Computed values

According to r2SCAN meta-GGA, Y5Ru2 in C2/c has a magnetic moment of 0.00 μB/atom.